DFT (r2SCAN) predicts that an O atom (bonded to 1 In, 1 Ga and 1 Zn at 1.88 to 2.05 Å) in InGaZnO4 (amorphous, low density, 5.24 g/cm³) (undefected host, quenched structure no. 8) (remark: such values missed their lab check; a learned potential made the glass) has an oxygen-17 quadrupolar coupling C_Q of 4.94 MHz and an asymmetry parameter η of the electric field gradient tensor of 0.46.